{"compound": "a-HfO2 (6.7 OH/nm²)", "system": "reaction O-H* + HfCp(NMe2)3 → O-Hf(C5H5)(NMe2)2* + HNMe2 (HfCp(NMe2)3 = (cyclopentadienyl)tris(dimethylamido)hafnium) at a full inhibitor layer of butyltrihydroxysilane (bound by Si(nBu)(OH)3 + OH* → SiC4H11O3* + H2O; 4.2 per nm²), 1.19 nm² supercell, gas pressure 10 Pa", "method": "transition-state theory on rev-vdW-DF2//r²SCAN+rVV10", "remark": "not checked against measurements; from a constrained structure, not a true saddle; one patch of a glass that a learned potential made; the reference layer relaxed to a lower form; with estimated vibrations", "log10 of the forward rate constant from the adsorbed state (s⁻¹) at 250 °C": -61.4}
{"compound": "a-Al2O3 (7.2 OH/nm²)", "system": "reaction O-H* + MoO2Cl2 → O-MoO2Cl* + HCl at a full inhibitor layer of butylphosphonic acid (bound by BuPO3H2 + OH* → PC4H10O3* + H2O; 5.4 per nm²), less one molecule per cell,, 1.11 nm² supercell, gas pressure 10 Pa", "method": "transition-state theory on rev-vdW-DF2//r²SCAN+rVV10", "remark": "not checked against measurements; a higher saddle may lie on the way; one patch of a glass that a learned potential made; the reference layer relaxed to a lower form; the slab has a lower form; with estimated vibrations", "log10 of the forward rate constant from the adsorbed state (s⁻¹) at 400 °C": 6.2}
{"compound": "bare W(110)", "system": "reaction Hf(NEtMe)4 → Hf(NEtMe)3* + NEtMe* (Hf(NEtMe)4 = tetrakis(ethylmethylamido)hafnium) at a full inhibitor layer of butanal (bound by butanal → C4H7O* + ½ H2; 4.0 per nm²), 1.48 nm² cell, gas at 10 Pa", "method": "transition-state theory on optB88-vdW//r²SCAN+rVV10", "remark": "not checked against measurements; from a constrained structure, not a true saddle; the inhibitors move aside, over an unknown barrier; with estimated vibrations", "log10 of the forward rate constant from the adsorbed state (s⁻¹) at 250 °C": -30.6}
{"compound": "bare Mo(110) surface", "system": "reaction Mo(MeCp)(CO)2(NO) → Mo(MeCp)(CO)2(NO)* (between the inhibitors; Mo(MeCp)(CO)2(NO) = dicarbonyl(methylcyclopentadienyl)(nitrosyl)molybdenum) at a full inhibitor layer of butanethiol (bound by BuSH → C4H9S* + ½ H2; 5.9 per nm²), less one molecule per cell,, 1.54 nm² supercell, gas pressure 10 Pa", "method": "transition-state theory on rev-vdW-DF2//r²SCAN+rVV10", "remark": "not checked against measurements; from a constrained structure, not a true saddle; the inhibitors move aside, over an unknown barrier; the top may be a constrained point on the way into the layer; with estimated vibrations", "log10 of the forward rate constant from the adsorbed state (s⁻¹) at 250 °C": 0.8}
{"compound": "NH2/NH-terminated amorphous Si3N4 (4.3 NH2/nm², 4.3 NH/nm²)", "system": "reaction benzotriazole → C6H4N3* + H* (by N-H scission, opening one of the surface's Si-N bonds), 1.16 nm² supercell, gas pressure 10 Pa", "method": "transition-state theory on ωB97M-V//r²SCAN+rVV10", "remark": "r2SCAN+rVV10 missed its lab check on sticking probabilities; its edge-sharing tetrahedra may be unusually reactive; one patch of a glass that a learned potential made; the slab has a lower form; with estimated vibrations", "log10 of the forward rate constant from the adsorbed state (s⁻¹) at 250 °C": 7.8}
{"compound": "disordered RuO2 layer on Ru(0001), with 3.8 OH per nm² (a model of ruthenium's native oxide)", "system": "reaction O-H* + Ru(tmm)(CO)3 → O-Ru(CO)3(tmm·H)* (Ru(tmm)(CO)3 = tricarbonyl(trimethylenemethane)ruthenium) at a full inhibitor layer of aniline (bound by aniline + OH* → C6H6N* + H2O; 3.8 per nm²), less one molecule per cell,, 1.57 nm² supercell, gas pressure 10 Pa", "method": "transition-state theory on rev-vdW-DF2//r²SCAN+rVV10", "remark": "not checked against measurements; its electronic state is in doubt; one patch of a glass that a learned potential made; with estimated vibrations", "log10 of the forward rate constant from the adsorbed state (s⁻¹) at 250 °C": -1.1}
{"compound": "bare Ru(0001) surface", "system": "reaction [CH3S]* + Ru(tmm)(CO)3 → [CH3S]Ru(tmm)(CO)2* + CO (Ru(tmm)(CO)3 = tricarbonyl(trimethylenemethane)ruthenium) at a full inhibitor layer of methanethiol (bound by MeSH → CH3S* + ½ H2; 6.3 per nm²), less one molecule per cell,, 1.57 nm² supercell, gas pressure 10 Pa", "method": "transition-state theory on optB88-vdW//r²SCAN+rVV10", "remark": "not checked against measurements; a spectator ligand has slipped on or left its metal; from a constrained structure, not a true saddle; with estimated vibrations", "log10 of the forward rate constant from the adsorbed state (s⁻¹) at 250 °C": 6.9}
{"compound": "a-SiO2 (4.1 OH/nm²)", "system": "reaction [C2H3O2]* + Ru(dmpd)2 → dmpd* + [C2H3O2]Ru(dmpd) (Ru(dmpd)2 = bis(2,4-dimethylpentadienyl)ruthenium) at a full inhibitor layer of acetic acid (bound by AcOH + OH* → C2H3O2* + H2O; 3.4 per nm²), 1.45 nm² supercell, gas pressure 10 Pa", "method": "transition-state theory on optB88-vdW//r²SCAN+rVV10", "remark": "not checked against measurements; a higher saddle may lie on the way; from a constrained structure, not a true saddle; one patch of a glass that a learned potential made; the slab has a lower form; with estimated vibrations", "log10 of the forward rate constant from the adsorbed state (s⁻¹) at 250 °C": -20.5}
{"compound": "bare C54-TiSi2(001)", "system": "reaction MoCp2H2 → MoH2(C5H5)* + C5H5* (MoCp2H2 = bis(cyclopentadienyl)dihydridomolybdenum), 1.57 nm² cell, gas at 10 Pa", "method": "transition-state theory on rev-vdW-DF2//r²SCAN+rVV10", "remark": "this method missed its lab check on sticking probabilities; a higher saddle may lie on the way; other bonds change too; the adsorbed molecule has a nearly broken bond; the slab has a lower form; with estimated vibrations", "log10 of the forward rate constant from the adsorbed state (s⁻¹) at 250 °C": 3.7}
{"compound": "bare Co(0001) surface", "system": "reaction MoO2Br2 → MoOBr2* + O*, 0.84 nm² supercell, gas pressure 10 Pa", "method": "transition-state theory on optB88-vdW//r²SCAN+rVV10", "remark": "r2SCAN+rVV10 missed its lab check on sticking probabilities; from a constrained structure, not a true saddle; the adsorbed molecule has a nearly broken bond; with estimated vibrations", "log10 of the forward rate constant from the adsorbed state (s⁻¹) at 250 °C": 6.2}
{"compound": "Cu native-oxide surrogate, Cu2O(100) with 5.6 bridging OH per square nanometer", "system": "reaction Ru(EtCp)(NC4H4) → C11H12NRu* + H* (by C-H scission; Ru(EtCp)(NC4H4) = (ethylcyclopentadienyl)(pyrrolyl)ruthenium), 1.43 nm² supercell, gas pressure 10 Pa", "method": "transition-state theory on rev-vdW-DF2//r²SCAN+rVV10", "remark": "this method missed its lab check on sticking probabilities; with estimated vibrations", "log10 of the forward rate constant from the adsorbed state (s⁻¹) at 250 °C": -1.1}
{"compound": "Si(100)-2×1:H, with a single H on every dimer atom", "system": "reaction Si-H* + MoO2Cl2 → Si-MoO2Cl* + HCl at a full inhibitor layer of butylphosphonic acid (bound by BuPO3H2 + H* → PC4H10O3* + H2; 5.1 per nm²), 1.18 nm² supercell, gas pressure 10 Pa", "method": "transition-state theory on rev-vdW-DF2//r²SCAN+rVV10", "remark": "not checked against measurements; from a constrained structure, not a true saddle; other bonds change too; with estimated vibrations", "log10 of the forward rate constant from the adsorbed state (s⁻¹) at 400 °C": -22.4}
{"compound": "bare Cu(110) surface", "system": "reaction Hf(NMe2)4 → C8H23HfN4* + H* (by C-H scission; Hf(NMe2)4 = tetrakis(dimethylamido)hafnium) at a full inhibitor layer of butanethiol (bound by BuSH → C4H9S* + ½ H2; 5.6 per nm²), 1.08 nm² supercell, gas pressure 10 Pa", "method": "transition-state theory on rev-vdW-DF2//r²SCAN+rVV10", "remark": "not checked against measurements; a surface atom is drawn up, over an unknown barrier; from a constrained structure, not a true saddle; the inhibitors move aside, over an unknown barrier; with estimated vibrations", "log10 of the forward rate constant from the adsorbed state (s⁻¹) at 250 °C": -24.8}
{"compound": "bare (100) face of TiN", "system": "reaction Ru(dmbd)(CO)3 → Ru(dmbd)(CO)2* + CO* (Ru(dmbd)(CO)3 = tricarbonyl(2,3-dimethylbutadiene)ruthenium) at a full inhibitor layer of butanethiol (bound by BuSH → C4H9S* + ½ H2; 5.6 per nm²), less one molecule per cell,, 1.78 nm² supercell, gas pressure 10 Pa", "method": "transition-state theory on optB88-vdW//r²SCAN+rVV10", "remark": "not checked against measurements; a spectator ligand has slipped on or left its metal; from a constrained structure, not a true saddle; its electronic state is in doubt; other bonds change too; the inhibitors move aside, over an unknown barrier; the reference layer relaxed to a lower form; with estimated vibrations", "log10 of the forward rate constant from the adsorbed state (s⁻¹) at 250 °C": -13.9}
{"compound": "amorphous Ta2O5 with 4.7 OH per nm²", "system": "reaction O-H* + Hf(NMe2)4 → O-Hf(NMe2)3* + HNMe2 (Hf(NMe2)4 = tetrakis(dimethylamido)hafnium) at a full inhibitor layer of (dimethylamino)trimethylsilane (bound by SiMe3(NMe2) + H* → SiC3H9* + C2H7N; 3.9 per nm²), 1.27 nm² cell, gas at 10 Pa", "method": "transition-state theory on rev-vdW-DF2//r²SCAN+rVV10", "remark": "not checked against measurements; from a constrained structure, not a true saddle; one patch of a glass that a learned potential made; the slab has a lower form; with estimated vibrations", "log10 of the forward rate constant from the adsorbed state (s⁻¹) at 250 °C": -47.0}
{"compound": "amorphous MoO3 with 4.1 OH per nm² (a model of molybdenum's native oxide)", "system": "reaction O-[C3H9Si]* + MoO2Cl2 → O-MoOCl2(O[C3H9Si])* at a full inhibitor layer of (dimethylamino)trimethylsilane (bound by SiMe3(NMe2) + H* → SiC3H9* + C2H7N; 2.7 per nm²), less one molecule per cell,, 1.46 nm² cell, gas at 10 Pa", "method": "transition-state theory on rev-vdW-DF2//r²SCAN+rVV10", "remark": "not checked against measurements; from a constrained structure, not a true saddle; one patch of a glass that a learned potential made; with estimated vibrations", "log10 of the forward rate constant from the adsorbed state (s⁻¹) at 400 °C": -4.2}
{"compound": "a-TiO2 (4.1 OH/nm²)", "system": "reaction O-H* + HfCp2Cl2 → O-Hf(C5H5)Cl2* + CpH (with further changes of bonds; HfCp2Cl2 = dichlorobis(cyclopentadienyl)hafnium), 1.46 nm² supercell, gas pressure 10 Pa", "method": "transition-state theory on HSE06-D3(BJ)//r²SCAN+rVV10", "remark": "r2SCAN+rVV10 missed its lab check on sticking probabilities; one patch of a glass that a learned potential made; with estimated vibrations", "log10 of the forward rate constant from the adsorbed state (s⁻¹) at 250 °C": 5.3}